Crystal  Space group  Method  Intrinsic resistivity at 300 K [μΩ cm]
ZrTaGe2Si2  C2/m, No. 12  DFT (PBEsol)  27.6